DFT results

3R-cuprous aluminate(11-20), slab thickness = 10.0 Å by PBEsol+D3(BJ) -> ionization energy 4.68 eV
CsRhSe2 (P-3m1) by DFT-r2SCAN -> atomic volume 25.8 Å³ per atom
CaTiNbIr2 (#119), neutral missing calcium atom, 25-atom simulation cell by DFT-r2SCAN -> average outward relaxation of the first-neighbor shell around the defect -0.003 Å, maximum host-atom displacement 0.065 Å
HfZrVS6 (#149), two-dimensional structure, 2-layer slab by PBEsol+DMFT -> largest persistent d-electron local moment in the paramagnet 1.083 μ_B, largest instantaneous d-electron local moment 1.914 μ_B, quasiparticle mass renormalisation 2.000
ScZn2(10-10) (#194), slab thickness = 9.0 Å by r²SCAN+rVV10 -> near-Fermi-level density of states (DOS, window half-width ≈ 0.2 eV) 0.734 states/eV per atom
lanthanum yttrium sulfide (#11), phosphorus substituting for sulfur (5-fold site), 1 out of 24 by r²SCAN0 -> calculated largest eigenvalue gap in the neighborhood of the Fermi level 2.326 eV, calculated E_gap (HOMO-LUMO) 2.326 eV, total spin magnetic moment of the cell 1 μ_B, largest local magnetic moment (spin contribution) 0.554 μ_B
YbCr2Si2(100) (#139), slab thickness = 5.6 Å by SevenNet-l3i5 (machine-learned potential) -> surface energy 1.75 J/m^2
HfTiTe4 (#10), two-dimensional structure, 1 ML by optB88-vdW -> vacuum work function 5.05 eV